DFT results

Sr4CaCu (P4/mmm)
functional: DFT-r2SCAN
density: 2.923 g/cm³
⟨d_NN⟩: 3.646 Å
lattice parameter a: 3.967 Å
lattice parameter c: 16.39 Å
avg. NN distance at the Cu site (8 neighbors): 3.326 Å

monoclinic intermetallic LaY2Co4In2 (C2/m)
functional: DFT-r2SCAN
heat of formation: -0.21 eV per atom

orthorhombic Ti2CrCoPt2Al2 (F222)
functional: PET-OMat-S (machine-learned potential)
B_0: 168 GPa

orthorhombic strontium calcium molybdenum nitride SrCa2MoN4 (Pmn2_1), at 4 gigapascals
functional: N12
hole conductivity effective mass (directional harmonic mean): 2.352 m0

tetragonal intermetallic Ni3Co4Al (P4/mmm)
functional: DFT (LDA)
remark: doubtful: it includes the strain energy of another functional's geometry
heat of formation: -0.11 eV per atom

triclinic Ga2Te2ClBr (P1), ordered P1 structure
functional: HSE06+D3(BJ)
remark: doubtful: it includes the strain energy of another functional's geometry
energy difference ΔE with respect to the Cm ordered configuration: 0.902 meV per atom

MgSiO3 post-perovskite (Cmcm), +1.2% uniaxial strain along [100]
functional: HSE06+BSE
n(589 nm) with excitonic effects: 1.820
experiment: unstrained MgSiO3 (phase not stated): refractive index 1.65 (at 589 nm)

orthorhombic Cu4Zn2SiGeO4Te4 (Amm2)
functional: DFT-r2SCAN
V/N: 18.0 Å³/atom